Crystal & Symmetry & Case & Functional & Remark & Result & measured \\
\hline
HgNa2O2 & I4/mmm, #139 & - & r2SCAN+rVV10 & - & density 6.19 g/cm³; energy relative to competing phases -146 meV/atom; cohesion energy 2.97 eV per atom & - \\
Sc3GeN & P4/mbm & (001) surface & DFT (r2SCAN) & - & surface energy 1.27 J/m^2 & - \\
SnZnRb2Te4 & I-4, #82 & - & hybrid DFT (HSE06) & - & calculated band gap 1.97 eV & - \\
cubic perovskite lead(II) titanate & - & (100) surface plane & DFT (r2SCAN) & - & IP 5.61 eV & PbTiO3 (P4mm): ionisation energy 6.9 eV (valence band maximum relative to vacuum) \\
Ti3ON3 & I-43m, #217 & (100) surface plane & DFT (r2SCAN) & - & surface energy 1.08 J/m^2 & - \\
RhTaP & Pnma, #62 & (110) surface plane & DFT (r2SCAN) & - & surface energy 1.82 J/m^2 & - \\
NaNb2O8As & P21/c, #14 & - & DFT (r2SCAN) & - & density 4.38 g/cm³; energy relative to competing phases -10 meV/atom; cohesion energy 5.69 eV per atom & - \\
calcium hafnium sulfide & Pnma, #62 & - & DFT (r2SCAN) & - & density 4.78 g/cm³; energy relative to competing phases 30 meV/atom; cohesion energy 5.50 eV per atom & - \\
Nb3Se4 & P63/m, #176 & - & DFT (PBEsol) & - & density 6.66 g/cm³; energy relative to competing phases -47 meV/atom; density of states at the Fermi level 0.48 per eV per atom & - \\
MgBi2S4 & Fd-3m, #227 & - & hybrid DFT (HSE06) & - & calculated band gap 2.28 eV & - \\
La2MgVO6 & R-3 & - & DFT (r2SCAN) & - & calculated band gap 0.63 eV & - \\
Ta2Ti3C4 & C2/m, #12 & - & DFT (r2SCAN) & - & density 8.78 g/cm³; energy relative to competing phases 8 meV/atom; cohesion energy 7.63 eV per atom; density of states at the Fermi level 0.26 per eV per atom & - \\
MoV3O6 & R3, #146 & - & r2SCAN+U+rVV10 & - & density 5.44 g/cm³; energy relative to competing phases 14 meV/atom & - \\
SrSbO3 & P21/c & - & hybrid DFT (HSE06) & - & ΔH_f -2.01 eV per atom & - \\
ZnNiDy & P-62m, #189 & - & DFT (r2SCAN) & 4f moments left out & magnetization M 0.00 μB/atom & - \\
CdGeO3 ilmenite & R-3 & - & a fit to the RPA's screening (on r2SCAN's bands) & - & inverse range of the dielectric screening 1.47 Å⁻¹ & - \\
IrYSi3 & I4mm, #107 & (100) surface plane & DFT (r2SCAN) & - & surface energy 1.31 J/m^2 & - \\
TaCu3Se2S2 & Cmm2, #35 & - & HSEsol & - & calculated band gap 2.60 eV & - \\
Mg7RuBe8Si16P32 & P1 & - & DFT (r2SCAN) & - & largest atom-resolved magnetic moment 0.69 μB; net magnetization 0.00 T; energy gain of the FM state over the most stable alternative spin configuration -3 meV per magnetic atom & - \\
Sc4RuCu3 & Im-3m & - & DFT (r2SCAN) & - & density 5.85 g/cm³; energy relative to competing phases 19 meV/atom; cohesion energy 4.62 eV per atom; density of states at the Fermi level 0.65 per eV per atom & - \\
Pb2HgO2F2 & C2/m & (001) surface & DD-RSH-CAM, as a correction to r2SCAN+rVV10 & - & IP (DD-RSH-CAM) 6.79 eV; E_vac − E_CBM (DD-RSH-CAM) 2.06 eV & - \\
BiAg8Te6 & R-3, #148 & - & r2SCAN+rVV10 & - & modulus of elasticity in shear 12 GPa; Young's modulus of elasticity 32 GPa & - \\
CoPr3C4 & C2/m, #12 & (111) surface plane, spin polarization neglected & DFT (r2SCAN) & - & surface energy 0.97 J/m^2 & - \\
ZrGeO4 & I41/a & - & hybrid DFT (HSE06) & - & calculated band gap 5.78 eV & - \\